Calculated properties

La3Ni4P4O2 (I4/mmm), interstitial Be
functional: r²SCAN
volume change on inserting one Be atom: 16.9 Å^3
difference in total cell magnetic moment (with minus without one interstitial Be atom): 0.00 Bohr magnetons

MnCuAs (Pnma), interstitial Be
functional: r²SCAN
volume change on inserting one Be atom: 9.7 Å^3
difference in total cell magnetic moment (with minus without one interstitial Be atom): 0.54 Bohr magnetons

Gd3Y5O12 (P1), interstitial Be
functional: r²SCAN
volume change on inserting one Be atom: 10.7 Å^3
difference in total cell magnetic moment (with minus without one interstitial Be atom): 2 Bohr magnetons